Computed values

rSCAN predicts that NbV (Pm-3m) (remark: doubtful) has a net magnetization of 0.57 Bohr magnetons per atom. GGA-PBE predicts that half-Heusler CePdBi has an enthalpy of formation of -0.83 eV per atom. PBE+D3(BJ) predicts that HfReS2Se2 (P-6m2) (+2.4% biaxial strain in the (0001) plane) has a cell volume per atom of 21.4 Å3/atom. HSE06@PBE gives LiNbO₃ (C2/m, monoclinic) (+1.6% uniaxial strain along [010]) a calculated smallest valence-to-conduction band gap at the same k-point of 5.721 eV. Measurements on unstrained LiNbO3 (R3c) find a smallest direct gap of 4.3 eV (single crystal, 298 K, direct transition). rev-vdW-DF2 gives Si₃C₂Ge (P6₃mc, hexagonal) (remark: doubtful: the average over energy may be far from the value at the Fermi level itself, and can even change the other way) a N(E) within ~0.4 eV of EF of 0.271 states/eV per atom. vdW-DF predicts that LiMgH2 (P4/mmm) has an enthalpy of formation of -0.09 eV per atom. DFT-LDA gives Sc2PbSnO6 (R-3) a calculated smallest valence-to-conduction band gap at the same k-point of 3.328 eV. EAM (force field) predicts that Fe₃Co₂Pd (P-3m1, trigonal) (remark: without LO-TO splitting) has a highest phonon wavenumber at q = 0 (without LO–TO splitting) of 287 cm⁻¹.